r2SCAN+U gives Mg<sub>14</sub>NiMnO<sub>16</sub> in P4/mmm, no. 123 a mean onsite force constant of the magnesium atoms of 186 N/m, a mean onsite force constant of the nickel atoms of 205 N/m, a mean onsite force constant of the manganese atoms of 195 N/m and a mean onsite force constant of the oxygen atoms of 194 N/m.

r2SCAN+rVV10 and r2SCAN gives Ba<sub>2</sub>GeAs<sub>2</sub> in P2<sub>1</sub>/c, no. 14 a hole Fröhlich coupling constant of 0.903, a hole polaron binding energy of 17 meV, a polaron-renormalized hole effective mass of 0.83 m_e and an effective LO phonon energy ħω_LO of 19 meV.